Simulation summary

Compound & Symmetry & System & Theory & Remark & Result \\
\hline
the transition state of the gas-phase reaction HfCp2Cl2 + SiH(OSiH3)3 → Hf(Si(OSiH3)3)CpCl2 + CpH & - & singlet path; second reactant: a molecular model of a hydride; surface modeled: silica & ωB97X-D3(BJ) & - & d(H–C) of the forming bond 1.18 Å; Mayer bond order of the forming H-C bond 0.67 \\
elemental silicon-I & - & substitutional In atom, charge 0, spin 1/2, about Cs symmetry, nucleus: In with 4 Si at 2.52 to 2.60 Å, part of the defect, 2.6 Å from the atom with the most spin & DFT-HSE06 & the cell is far too small for this state; the isotropic part lacks core polarization & A_iso(¹¹⁵In) -98.8 MHz; axial component of the ¹¹⁵In hyperfine tensor, (A∥ − a_iso)/2 50.0 MHz \\
SiOCH model surface of methylated a-SiO₂ (2.8 Si-CH₃/nm², 1.4 OH/nm²) & - & reaction O-H* + Ru(chd)(CO)3 → O-Ru(CO)3(chd·H)* (Ru(chd)(CO)3 = tricarbonyl(1,3-cyclohexadiene)ruthenium) at a full inhibitor layer of butylphosphonic acid (bound by BuPO3H2 + OH* → PC4H10O3* + H2O; 0.7 per nm²), in-plane cell area 1.45 nm² & r2SCAN+rVV10 & not checked against measurements; one patch of a glass that a learned potential made; the slab may have a lower form & reaction energy to the adsorbed products, relative to the separated reactants 1.63 eV \\
individual Nb atom on a free-standing 1H-WSe₂ membrane with a single-atom W vacancy & - & - & r2SCAN+rVV10 & not checked against measurements; leaving the opening costs more & through-sheet diffusion barrier from the deepest site 7.84 eV \\
abstraction reaction RhH(CO)₄ + H → Rh(CO)₄ + H₂ in the gas phase & - & - & transition-state theory with Eckart tunneling on PBE0-D3(BJ)//ωB97X-D3(BJ) & not checked against measurements & log₁₀ of the second-order rate constant (cm³ molecule⁻¹ s⁻¹) in the infinite-pressure limit at 100 °C -10.0; log₁₀ of the second-order rate constant (cm³ molecule⁻¹ s⁻¹) in the infinite-pressure limit at 200 °C -10.1; log₁₀ of the second-order rate constant (cm³ molecule⁻¹ s⁻¹) in the infinite-pressure limit at 300 °C -10.1; log₁₀ of the second-order rate constant (cm³ molecule⁻¹ s⁻¹) in the infinite-pressure limit at 400 °C -10.0 \\
AuBe & P213 & r2SCAN structure & r2SCAN + SOC + Boltzmann transport with a constant mean free path & not checked against measurements & three-axis-averaged transverse orbital Δρ/ρ(0) at Bℓ = 100 T nm (ℓ the mean free path) 2.1 %; three-axis-averaged transverse orbital Δρ/ρ(0) at Bℓ = 1000 T nm (ℓ the mean free path) 63 %; orbital Δρ/ρ (B ∥ I, three-axis average, Bℓ = 100 T nm) 0.75 %; orbital Δρ/ρ (B ∥ I, three-axis average, Bℓ = 1000 T nm) 16 % \\
amorphous Al₂O₃/amorphous SiO₂ heterostructure & - & O atom (bonded to 4 Al at 1.80 to 2.25 Å; 4.6 Å from the defect's centre; 1.3 Å into the amorphous Al2O3 from the interface) at an O vacancy (charge 0; 0.5 Å into the amorphous SiO2 from the interface) in a stack & HSE06 ΔSCF & atoms' shifts narrowly missed their lab check; one small model of the interface & O 1s core-level shift with respect to the mean binding energy in the interior of a-Al₂O₃ without the defect -0.01 eV \\
clean TiN(100) & - & 1,2-ethanedithiol adsorbed, in-plane cell area 1.16 nm² & transition-state theory on r2SCAN+rVV10 & not checked against measurements; its electronic state is in doubt & Arrhenius activation energy for molecular desorption (250 °C) 1.12 eV; log10 of the pre-exponential factor for molecular desorption in s⁻¹ at 250 °C 17.3; log10 k_des (k_des in s⁻¹) for desorption of the intact molecule at 150 °C 4.0; log10 k_des (k_des in s⁻¹) for desorption of the intact molecule at 250 °C 6.5; log10 k_des (k_des in s⁻¹) for desorption of the intact molecule at 350 °C 8.2; log10 k_des (k_des in s⁻¹) for desorption of the intact molecule at 450 °C 9.5 \\
H_i defect in amorphous In-Ga oxide, cation ratio In:Ga = 1:5 & - & +1 charge state, Ga–OH–In hydroxyl, d(Ga–O) = 1.87 Å, d(In–O) = 2.19 Å, d(H···O) = 1.9 Å to the next O & DFT-r2SCAN & a learned potential made the glass; this method's wavenumbers just missed their lab check & harmonic ν(O-H) 3499 cm^-1; d_O-H 0.978 Å; H Bader charge 0.61 e \\
isolated Ca⁰–Ta⁰ atom pair & - & lowest electronic state found, classical scattering, repulsive part of the potential, vs. center-of-mass energy & scalar-relativistic CCSD(T) & not checked against measurements; less sure, as one determinant describes the pair poorly & momentum-transport cross section for collisions at 100 eV 4.27 Å²; momentum-transport cross section for collisions at 300 eV 2.64 Å²; momentum-transport cross section for collisions at 1000 eV 1.44 Å²; momentum-transport cross section for collisions at 3000 eV 0.754 Å² \\
bare 4H-SiC(11-20) & - & etch step CH3F(g) → CH3 (on 1 Si) + F (on 1 Si) (CH3F breaking its C-F bond), 1.07 nm² cell & rev-vdW-DF2//r2SCAN+rVV10 & not checked against measurements; its electronic state is in doubt & product energy with respect to the separated reactants -2.81 eV \\
the third intermediate in the aqueous cleavage of the Si-N bond of SiF3-N(SiH3)2 (a cluster model of silicon nitride) by water (helped by F⁻) & - & 3 further explicit waters, etchant at 1 mol/L, associative path; at this point: adduct & ωB97M-V/SMD//B3LYP-D4 & - & WBI(Si–N_leaving) 0.57; IAO partial charge of the central Si 1.91 e; q_IAO(leaving N) -1.33 e; WBI(Si–O, new bond) 0.55 \\
single V atom on freestanding pristine monolayer 1H-WSe₂ & - & - & rev-vdW-DF2 on r2SCAN+rVV10 geometries & not checked against measurements; the top is a crossing of two electronic states; assumes that the spin changes freely; a lower state that displaces an atom of the sheet isn't counted & through-sheet diffusion barrier from the deepest site 1.42 eV \\
O at the coincidence interface of Cu(111) with O-terminated α-quartz SiO2(0001) & - & one solute atom per 0.66 nm², matched at 4:1 surface cells, rotated by 0°, SiO2 strained by 2.8% and 2.8% & DFT-PBEsol & not checked against measurements; an idealized interface, with no sites tried inside the SiO2 & E_seg at the most stable segregation site, relative to an interstitial site in bulk Cu (negative if bound) -1.29 eV \\
near-interface Si dangling bond backed by three O, SiO₂ on Si₀.₇₅Ge₀.₂₅(110) strained to Si & - & 4.3 Å into the amorphous SiO2 from interface 2, total charge 0, reaction: Si• + HF → Si-F + H & LC-ωPBE + transition-state theory with a kT/h prefactor & one path at one site in one model; not checked against measurements & lg(k_f/s⁻¹), ZPE-corrected, at 125 °C 5.2; lg(k_f/s⁻¹), ZPE-corrected, at 400 °C 8.6; log10 of the ZPE-corrected reverse rate constant in s⁻¹ at 125 °C -10.6; log10 of the ZPE-corrected reverse rate constant in s⁻¹ at 400 °C -0.8 \\
an isolated pair of neutral Sn and La atoms & - & lowest electronic state found, relative to the separate atoms & scalar-relativistic r2SCAN & not checked against measurements & V(r = 0.35 Å) 10076.6 eV; V(r = 0.4 Å) 7028.7 eV; V(r = 0.45 Å) 5029.1 eV; V(r = 0.5 Å) 3689.2 eV; V(r = 0.6 Å) 2028.2 eV; V(r = 0.7 Å) 1204.8 eV \\
corundum (aluminum(III) oxide) & - & Ge–H complex (Ge_Al–Hᵢ), charge +1, spin 1/2, about C1 symmetry, nucleus: Al with 6 O at 1.83 to 1.99 Å, 3.45 Å from the atom with the most spin & DFT-HSE06 & this charge is never the stable one & ²⁷Al C_Q -3.07 MHz; η_Q 0.87; ∫(ρ↑ − ρ↓) dV over the atom's Voronoi cell 0.005 electrons; s contribution to the site's PAW-sphere spin magnetisation 0.001 electrons; p contribution to the site's PAW-sphere spin magnetisation 0.002 electrons; N_d↑ − N_d↓ in the atom's PAW sphere 0.001 electrons \\
gaseous GaMe(NH2)⁻ & - & anion of: amido(methyl)gallium & ωB97M-V//ωB97X-D3(BJ) & - & ground-state multiplicity 1 \\
the gas-phase reaction SiI3OCH(CH2N(CH3)2)(CH3) → SiI2OCH(CH2N(CH3)2)(CH3) + I & - & - & a collision-limit estimate on r2SCAN-D4//PBE0-D3(BJ) with Lindemann falloff & not checked against measurements & log10 of the upper limit to the rate constant in s⁻¹ at 300 °C in 100 Pa of N₂ -4.5 \\
an isolated pair of neutral Ge and Xe atoms & - & lowest electronic state found, relative to the separate atoms & scalar-relativistic PBE0 & not checked against measurements & V(r = 1.3 Å) 62.72 eV; V(r = 1.4 Å) 43.62 eV; V(r = 1.5 Å) 30.36 eV; V(r = 1.6 Å) 21.09 eV; V(r = 1.8 Å) 10.06 eV; V(r = 2 Å) 4.666 eV \\
InGaZnO₄ in a low-density amorphous state at 5.24 g/cm³ & - & Zn atom (bonded to 4 O; 2.44 Å from the defect) at interstitial H (charge -1; as H on metal; nearest metals Ga at 1.6 Å, Zn at 2.4 Å, Zn at 2.4 Å, Zn at 2.8 Å and In at 3.0 Å) & DFT-r2SCAN & such values missed their lab check; a learned potential made the glass; usually not the lowest form at this charge & ⁶⁷Zn NMR quadrupolar coupling parameter C_Q -15.3 MHz; asymmetry parameter η of the electric field gradient tensor 0.35 \\
gaseous WF2 & - & name: tungsten difluoride & ωB97M-V//ωB97X-D3(BJ) & a ground state's spin is unsure & ground-state multiplicity 3 \\
clean Si(001)-(2×1) surface with one Ga substituted just below the reaction site & - & reaction BH3(g) → BH2* + H* (dissociative adsorption) at the two atoms of one dimer (bare Si and bare Si), in-plane supercell area 2.36 nm² & r2SCAN+rVV10 & - & ZPE shift of the forward reaction barrier, from the adsorbed state -0.05 eV; ZPE correction to the transition state energy, referenced to the separated reactants 0.06 eV; ZPE contribution to the adsorption energy of the precursor state before reaction 0.11 eV; ΔZPE of reaction (separated reactants → product) 0.07 eV \\
non-polar orthorhombic ZrO₂ (space group Pbcn) co-doped with 6.25 cat.% Sc and 6.25 cat.% Ta & - & unstressed, disorder represented by a single Zr₂₈Sc₂Ta₂O₆₄ quasirandom cell & r2SCAN+rVV10 & - & effective coordination number of Sc 5.9; average bond distance of Sc to its bonded neighbors 2.107 Å; effective coordination number of Zr 5.7; average bond distance of Zr to its bonded neighbors 2.094 Å; effective coordination number of Ta 5.7; average bond distance of Ta to its bonded neighbors 1.984 Å \\